DFT results

[r²SCAN] NiCu2Zn3 (space group P4/mmm), (101) surface, 10.4 Å film: work function = 4.4 eV
[GGA-PBEsol] ZrCrAlC (space group P6̄m2, no. 187), (112̄0)-oriented surface, film 7.7 angstroms in thickness: density of states within about 0.2 eV of the Fermi level = 0.679 states/eV per atom, spin polarisation near the Fermi level = 9.40 %, largest spin moment on one atom = 1.488 μB
[r²SCAN] Ru₂ZnAl₃ (space group P4/mmm, no. 123), (101)-oriented surface, film 8.7 angstroms in thickness: mean distance to the nearest neighbour = 2.503 Å, distance between the film's outermost nuclei = 7.912 Å, shortest distance between two atoms = 2.467 Å
[r²SCAN] CsFeMo₂O₈ (space group P3̄, no. 147), Cuᵢ⁰, calculated in a cell of 36 atoms (remark: not the ground state): largest shift of a host atom = 0.373 Å
[GGA-PBEsol] RbTlCdSe₂ (space group C2/m, no. 12): lattice constant a = 17.50 Å, lattice constant b = 4.400 Å, lattice constant c = 9.736 Å, density = 5.679 g/cm³, mean distance to the nearest neighbour = 2.876 Å, β of the conventional cell = 119.0 °
[HSE06] fergusonite LaNbO4 (space group C2/c), Re substituting for Nb, 1 in 4: lattice constant a = 7.229 Å, lattice constant b = 11.49 Å, lattice constant c = 5.145 Å, mean distance from the doped site to its 4 nearest neighbours = 1.878 Å, change in volume per atom = -1.667 %
[HSE06] Pt₃Pd₇ (space group P1̄, no. 2): density of states within about 0.4 eV of the Fermi level = 1.150 states/eV per atom
[r²SCAN+rVV10] V₃CoNi₂Si₃ (space group P3m1, no. 156), (112̄0)-oriented surface, film 3.7 angstroms in thickness (remark: doubtful: the run may have ended in a false, metastable or unconverged electronic or spin state): surface energy = 2.1 J/m2
[r²SCAN] FePd₂Au (space group P4/mmm, no. 123), Oᵢ⁰, supercell size: 32 atoms, reference: pure elements (remark: doubtful: it includes the strain energy of another functional's geometry): defect formation energy = 2.8 eV
[GGA-PBEsol] BaSc₂As₂ (space group I4/mmm, no. 139), (100)-oriented surface, film 4.4 angstroms in thickness: mean distance to the nearest neighbour = 2.778 Å, distance between the film's outermost nuclei = 2.993 Å, shortest distance between two atoms = 2.621 Å
[HSE06] Na2Cu2ZrS4 (space group C2/m): shortest distance between two atoms = 2.289 Å
[HSE06] La₈GeSe₇ (space group I4/mmm, no. 139), S(Se) (site 2 of 2), 1/14 substitution: substitution energy = -0.2 eV
[OFR2] Zr2Sn2PtS10 (space group P-3m1): computed widest gap near the Fermi level = 0.758 eV, computed gap between filled and empty levels = 0.758 eV
[HISS] RbUAuTe₃ (space group Cmcm, no. 63), (110)-oriented surface, film 4.2 angstroms in thickness (remark: doubtful: this k-mesh is coarse for a metal): electron affinity = 3.4 eV
[r²SCAN] Ag2GeTe3 (space group Cc), (010) surface, 13.3 Å film: ionization energy = 5.1 eV
[r²SCAN] CaNiSi₂ (space group P6₃/mmc, no. 194), (112̄0)-oriented surface, film 5.8 angstroms in thickness: mean distance to the nearest neighbour = 2.469 Å, distance between the film's outermost nuclei = 4.022 Å, shortest distance between two atoms = 2.264 Å